DFT-LDA gives a Ga atom occupying an Al lattice site (Ga_Al) in AlB2P3 (space group Pmm2) (substituted fraction x = 1/8) (remark: doubtful: it includes the strain energy of another functional's geometry) an energy of substitution of 0.24 eV.
r2SCAN meta-GGA predicts that a Cs2Tl3Cl5(100) slab (space group C2/m) (6.7 Å thick film) has a theoretical E_gap of 3.78 eV.
DFT-LDA predicts that neutral interstitial Ni (Ni_i) in La2Ni3Zn5 (space group P-4m2) (30-atom supercell, elemental reference states) (remark: doubtful: it includes the strain energy of another functional's geometry) has a ΔEf of -0.04 eV.
r2SCAN meta-GGA gives Si substituting for In in InGaAlSb3 (space group P2) (1 in 4) a theoretical largest spacing between adjacent energy levels near the Fermi level of 0.301 eV and a theoretical energy separation between the highest filled and lowest empty states of 0.000 eV.
DFT (PBEsol) gives a neutral missing Si atom (V_Si) in Ca2IrSi (space group R3m) (28-atom supercell, elemental reference states) a ΔEf of 2.50 eV.
r2SCAN meta-GGA gives a Sc2PdAg(110) slab (space group Fm-3m) (9.4 Å thick film) an E_surf of 1.23 J/m².
r2SCAN meta-GGA gives GaAl4As2Sb3 (space group R3m) a lattice constant a of 4.223 angstrom and a unit-cell edge length c of 51.74 angstrom.
MS-B86bl gives a Se atom occupying a S lattice site (Se_S) (site 4 of 7) in Hf3ZrS7Te (space group P3m1) (substituted fraction x = 1/28) (remark: doubtful: it includes the strain energy of another functional's geometry) an energy of substitution of 0.33 eV.
HSE06 hybrid DFT predicts that a Pd2NiSn4(11-20) slab (space group R-3m) (10.5 Å thick film) has a N(E) within ~0.2 eV of EF of 0.420 states/eV per atom.
DFT (PBEsol) predicts that a Mn atom occupying a Pd lattice site (Mn_Pd) in NbPd2 (space group Immm) (doped with 5.56% manganese) has a N(E) within ~0.4 eV of EF of 0.680 states/eV per atom, a spin polarization near the Fermi level of -7.59 %, a total spin magnetic moment of the cell of 3.215 μB and a max. atomic spin moment ms of 3.260 μB.
r2SCAN meta-GGA predicts that a neutral Cu-on-Ga antisite defect (Cu_Ga) in CuGa4AlTe8 (space group P-42m) (periodic cell with 28 atoms) has a mean outward displacement of first-shell atoms from the defect site of -0.079 angstrom and a largest displacement of a host atom of 0.116 angstrom.
r2SCAN meta-GGA gives a Nb atom occupying a Ta lattice site (Nb_Ta) (site 1 of 2) in LaYTa2O8 (space group C2) (substituted fraction x = 1/4) a lattice constant a of 7.137 angstrom, a unit-cell edge length b of 11.21 angstrom, a unit-cell edge length c of 5.125 angstrom, an average distance from the impurity site to the 4 nearest atoms of 1.894 angstrom and a relative change in mean atomic volume of 0.048 %.
optB86b-vdW gives an InTeS2(10-10) slab (space group R-3m) (4.4 Å thick film) (remark: doubtful) a N(E) within ~0.2 eV of EF of 0.414 states/eV per atom.
r2SCAN meta-GGA predicts that a Sn atom occupying a Ga lattice site (Sn_Ga) in HfPtGa (space group P-62c) (substituted fraction x = 1/12) has a lattice constant a of 7.139 angstrom, a unit-cell edge length c of 7.093 angstrom, an average distance from the impurity site to the 4 nearest atoms of 2.702 angstrom and a relative change in mean atomic volume of 1.034 %.
r2SCAN meta-GGA predicts that neutral interstitial In (In_i) in In3N2P (space group P1) (24-atom supercell, elemental reference states) has a ΔEf of 3.84 eV.
optPBE-vdW gives an Y2MnAsO8(100) slab (space group I-4m2) (7.1 Å thick film) an E_vac − E_CBM of 4.97 eV.